{"formula": "VHf₆As₂", "sg": "No. 189", "xc": "r²SCAN", "colour CIELAB (L*)": 78, "colour CIELAB (a*)": 0.00, "colour CIELAB (b*)": 2, "colour CIELAB (C*)": 2}
{"formula": "PdZrMg₂", "sg": "No. 216", "xc": "r²SCAN", "colour CIELAB (L*)": 81, "colour CIELAB (a*)": -3, "colour CIELAB (b*)": 9, "colour CIELAB (C*)": 9}
{"formula": "Pt3Bi2", "sg": "Ibam", "xc": "r²SCAN", "colour CIELAB (L*)": 79, "colour CIELAB (a*)": 2, "colour CIELAB (b*)": 2, "colour CIELAB (C*)": 3}
{"formula": "ZnAgCaGe₂", "sg": "No. 119", "xc": "r²SCAN", "colour CIELAB (L*)": 72, "colour CIELAB (a*)": 1, "colour CIELAB (b*)": -6, "colour CIELAB (C*)": 6}
{"formula": "RhHf₄N₂", "sg": "No. 63", "xc": "r²SCAN", "colour CIELAB (L*)": 75, "colour CIELAB (a*)": 3, "colour CIELAB (b*)": 9, "colour CIELAB (C*)": 10}
{"formula": "AuPd₈Y₃", "sg": "No. 160", "xc": "r²SCAN", "colour CIELAB (L*)": 79, "colour CIELAB (a*)": -2, "colour CIELAB (b*)": -1, "colour CIELAB (C*)": 2}
{"formula": "Zn₄Au₆Ag", "sg": "No. 121", "xc": "r²SCAN", "colour CIELAB (L*)": 92, "colour CIELAB (a*)": -1, "colour CIELAB (b*)": 3, "colour CIELAB (C*)": 3}
{"formula": "ScZrS2", "sg": "R3m", "xc": "r²SCAN", "colour CIELAB (L*)": 78, "colour CIELAB (a*)": 6, "colour CIELAB (b*)": 9, "colour CIELAB (C*)": 10}
{"formula": "VHoB₄", "sg": "No. 55", "xc": "r²SCAN", "colour CIELAB (L*)": 74, "colour CIELAB (a*)": -1, "colour CIELAB (b*)": 1, "colour CIELAB (C*)": 1}
{"formula": "LaPTe", "sg": "No. 62", "xc": "r2SCAN+rVV10", "colour CIELAB (L*)": 68, "colour CIELAB (a*)": 1, "colour CIELAB (b*)": -5, "colour CIELAB (C*)": 5}
{"formula": "Al₃CuNi₂Hf₃", "sg": "No. 189", "xc": "r²SCAN", "colour CIELAB (L*)": 81, "colour CIELAB (a*)": 0.00, "colour CIELAB (b*)": -1, "colour CIELAB (C*)": 1}
{"formula": "LaAsO", "sg": "No. 11", "xc": "r²SCAN", "colour CIELAB (L*)": 53, "colour CIELAB (a*)": 0.00, "colour CIELAB (b*)": -12, "colour CIELAB (C*)": 12}
{"formula": "LaScZnGa", "sg": "F-43m", "xc": "r²SCAN", "colour CIELAB (L*)": 79, "colour CIELAB (a*)": 3, "colour CIELAB (b*)": 1, "colour CIELAB (C*)": 4}
{"formula": "In₄MgAgSe₈", "sg": "No. 160", "xc": "r2SCAN+rVV10", "colour CIELAB (L*)": 55, "colour CIELAB (a*)": -1, "colour CIELAB (b*)": -3, "colour CIELAB (C*)": 3}
{"formula": "Rh₄RuTa₅", "sg": "No. 123", "xc": "r²SCAN", "colour CIELAB (L*)": 79, "colour CIELAB (a*)": -2, "colour CIELAB (b*)": -1, "colour CIELAB (C*)": 2}
{"formula": "ZnPtNiHf", "sg": "No. 119", "xc": "r²SCAN", "colour CIELAB (L*)": 79, "colour CIELAB (a*)": 0.00, "colour CIELAB (b*)": 3, "colour CIELAB (C*)": 3}
{"formula": "RuMoTi₂", "sg": "No. 123", "xc": "r²SCAN", "colour CIELAB (L*)": 80, "colour CIELAB (a*)": -1, "colour CIELAB (b*)": 2, "colour CIELAB (C*)": 2}
{"formula": "Sn₂NiLa₈", "sg": "No. 12", "xc": "r²SCAN", "colour CIELAB (L*)": 80, "colour CIELAB (a*)": 1, "colour CIELAB (b*)": 2, "colour CIELAB (C*)": 2}
{"formula": "Rh₄NbTi₅", "sg": "No. 123", "xc": "r²SCAN", "colour CIELAB (L*)": 75, "colour CIELAB (a*)": 3, "colour CIELAB (b*)": 1, "colour CIELAB (C*)": 3}
{"formula": "Mg₄Ba₃Ge₄", "sg": "No. 71", "xc": "r²SCAN", "colour CIELAB (L*)": 78, "colour CIELAB (a*)": -2, "colour CIELAB (b*)": -5, "colour CIELAB (C*)": 5}
{"formula": "Ru₄TiZr₃", "sg": "No. 47", "xc": "r²SCAN", "colour CIELAB (L*)": 78, "colour CIELAB (a*)": 1, "colour CIELAB (b*)": 1, "colour CIELAB (C*)": 1}
{"formula": "Ir₄Sr₃Ge₄", "sg": "No. 217", "xc": "r²SCAN", "colour CIELAB (L*)": 70, "colour CIELAB (a*)": -5, "colour CIELAB (b*)": 7, "colour CIELAB (C*)": 8}
{"formula": "Ti4Ir5Zn", "sg": "P4/mmm", "xc": "r²SCAN", "colour CIELAB (L*)": 78, "colour CIELAB (a*)": 2, "colour CIELAB (b*)": 0.00, "colour CIELAB (C*)": 2}
{"formula": "GaPt₃Sc₄", "sg": "No. 166", "xc": "r²SCAN", "colour CIELAB (L*)": 69, "colour CIELAB (a*)": 7, "colour CIELAB (b*)": 15, "colour CIELAB (C*)": 16}